Computed values

According to LAK on r²SCAN geometries, a Zn atom (bonded to 5 O at 1.99 to 2.32 Å) in amorphous InGaZnO4 of low density (5.53 g/cm³) (defect-free, quenched sample 1) (remark: such values missed their lab check; a learned potential made the glass) has a quadrupole coupling C_Q of ⁶⁷Zn of 28.9 MHz.